ScBi2GaO6 (R-3) (on the lattice of ScBi2AlO6) was studied in DFT-HSE06, where its calculated energy gap equals 3.8 eV.